DFT results

Ba4AuZn3 (Pmm2, No. 25) by r²SCAN -> CIE L* 81, redness (a*) 0.00, b* (CIELAB color) 13, C* (CIELAB color) 13
Ca2Pd3In (R-3m) by r²SCAN -> CIE L* 81, redness (a*) 9, b* (CIELAB color) 6, C* (CIELAB color) 10
LaYIn (P6_3/mmc, No. 194) by r²SCAN -> CIE L* 77, redness (a*) 2, b* (CIELAB color) 3, C* (CIELAB color) 3
YNi2Ga (Pmma, No. 51) by r²SCAN -> CIE L* 80, redness (a*) 2, b* (CIELAB color) 3, C* (CIELAB color) 4
Ca3Ni2Si4 (C2/m) by r²SCAN -> CIE L* 70, redness (a*) 2, b* (CIELAB color) 2, C* (CIELAB color) 2
Zr2Ru12P7 (P-6) by r²SCAN -> CIE L* 79, redness (a*) 0.00, b* (CIELAB color) 1, C* (CIELAB color) 1
MnFeRh4Ga2 (P4/mmm) by r²SCAN -> CIE L* 77, redness (a*) 1, b* (CIELAB color) 1, C* (CIELAB color) 1
ScGa2Al (P4/mmm, No. 123) by r²SCAN -> CIE L* 86, redness (a*) -3, b* (CIELAB color) -1, C* (CIELAB color) 4
BaAgGa (P213) by r²SCAN -> CIE L* 81, redness (a*) -4, b* (CIELAB color) 5, C* (CIELAB color) 6
Pa2Ir6B (Fm-3m, No. 225) by r²SCAN -> CIE L* 77, redness (a*) 0.00, b* (CIELAB color) 2, C* (CIELAB color) 2
BaCaPd2Zn2 (P-3m1, No. 164) by r²SCAN -> CIE L* 83, redness (a*) -5, b* (CIELAB color) 8, C* (CIELAB color) 10
Sc6GaP2Se3 (C2/m) by r²SCAN -> CIE L* 64, redness (a*) 4, b* (CIELAB color) 2, C* (CIELAB color) 4
A15 Nb3Pt (Pm-3n, No. 223) by r²SCAN -> CIE L* 85, redness (a*) -3, b* (CIELAB color) -1, C* (CIELAB color) 3
Ni6SbTe2 (I4mm, No. 107) by r²SCAN -> CIE L* 77, redness (a*) 4, b* (CIELAB color) 11, C* (CIELAB color) 11
RhBiSb (P21/c) by r²SCAN -> CIE L* 79, redness (a*) 0.00, b* (CIELAB color) -2, C* (CIELAB color) 2
Nb3Al2C (P4_132, No. 213) by r²SCAN -> CIE L* 78, redness (a*) 2, b* (CIELAB color) 4, C* (CIELAB color) 5
TbPd2Ge (Pnma, No. 62) by r²SCAN -> CIE L* 78, redness (a*) -2, b* (CIELAB color) 7, C* (CIELAB color) 7
Pd8In2Sb (C2/m, No. 12) by r²SCAN -> CIE L* 79, redness (a*) 1, b* (CIELAB color) 6, C* (CIELAB color) 6
Zr4InC2Bi (P-6m2, No. 187) by r²SCAN -> CIE L* 78, redness (a*) -6, b* (CIELAB color) 13, C* (CIELAB color) 14
TiCuGaSi (P4/nmm, No. 129) by r²SCAN -> CIE L* 75, redness (a*) 0.00, b* (CIELAB color) -3, C* (CIELAB color) 3
PbIr2O6 (P-31m, No. 162) by r²SCAN -> CIE L* 48, redness (a*) 1, b* (CIELAB color) 4, C* (CIELAB color) 4
Zr3Pt3In2Al (Amm2, No. 38) by r²SCAN -> CIE L* 80, redness (a*) -1, b* (CIELAB color) 6, C* (CIELAB color) 6
NiPtCuSn (Pmmm, No. 47) by r²SCAN -> CIE L* 80, redness (a*) -1, b* (CIELAB color) 4, C* (CIELAB color) 4
Mg8Pt4B (Fd-3m, No. 227) by r²SCAN -> CIE L* 84, redness (a*) -2, b* (CIELAB color) 3, C* (CIELAB color) 3